DFT results

formula  symmetry  theory  result
rhombohedral Na3Ag5F8  R-3m, no. 166  r²SCAN  mean Bader atomic volume of sodium 7.8 Å³; mean Bader atomic volume of silver 18.0 Å³; mean Bader atomic volume of fluorine 13.5 Å³
cubic sodium niobium oxide  -  r²SCAN  EFG Vzz (Na) 0.00 ×10²¹ V/m²; EFG Vzz (Nb) 0.00 ×10²¹ V/m²; EFG Vzz (O) 0.80 ×10²¹ V/m²; quadrupole asymmetry parameter for oxygen 0.00; abs(CQ) for O 0.497 MHz; highest NQR transition frequency for O 0.149 MHz
monoclinic Y3ScS6  P21/m, no. 11  HSE06  computed direct gap Eg^dir 1.85 eV; computed fundamental gap including spin–orbit effects 1.84 eV
Nb3V2B6  Cmmm  r²SCAN  average interband ε₂ between 800 and 2500 nm 39